formula, space group, case, functional, remark, ²⁷Al principal hyperfine constant A_ii (smallest in magnitude) [MHz], intermediate-magnitude principal value of the ²⁷Al hyperfine tensor [MHz], aluminum-27 A-tensor principal value with the largest magnitude [MHz]
alpha-Al2O3, R-3c, "Tc on Al's site, charge +1, spin 3/2, about C3 symmetry, nucleus: Al with 6 O at 1.82 to 2.01 Å, 2.86 Å from the atom with the most spin, mean of 3 alike", HSE, the isotropic part lacks core polarization, 4.32, 4.43, 6.94
aluminum nitride (AlN), -, "substitutional titanium impurity at the aluminum site neighboring a substitutional oxygen impurity at the nitrogen site, charge +1, spin 1/2, about Cs symmetry, nucleus: Al with 4 N at 1.89 to 1.90 Å, 3.18 Å from the atom with the most spin, mean of 2 alike", HSE, the isotropic part lacks core polarization, 2.59, 3.45, 5.01